Calculated properties

compound; symmetry; theory; remark; hole mass (harmonic mean over directions) [m_e]
hafnium zirconate (HfZrO4); P-4m2; vdW-DF-C09; doubtful; 1.186
magnesium cadmium mercury telluride (MgCd2HgTe4); Cm; GGA-PBEsol; -; 0.156